Calculated properties

* CaPt4O8 (R-3m): PET-OMat-S (machine-learned potential) lowest optical phonon frequency at Γ (imaginary shown as negative) 78.03 cm^-1
* chalcopyrite AgAlSe2: PBEsol lowest optical phonon frequency at Γ (imaginary shown as negative) 25.92 cm^-1
* orthorhombic C3H20N4O10 (Fmm2), at 3 gigapascals: r2SCAN+D3(BJ) lowest optical phonon frequency at Γ (imaginary shown as negative) 67.90 cm^-1
* rhombohedral O6 Si2 Sr1 Zn1 (R-3): MACE-MPA-0 (machine-learned potential) lowest optical phonon frequency at Γ (imaginary shown as negative) 96.13 cm^-1